Computed values

GGA-PBEsol run on cobalt cluster (n = 6) on a bare RuAl(110) substrate, most stable 3D or vertical isomer finished: min. d(Co–Co), intracluster = 2.23 angstrom, shortest distance to a surface Al atom = 2.34 angstrom, net Bader charge of the cluster = -0.87 e, net spin magnetisation of the cluster by Hirshfeld partitioning = 10.7 Bohr magnetons, cluster–substrate binding energy excluding the relaxation of the detached cluster (positive = bound) = 12.88 eV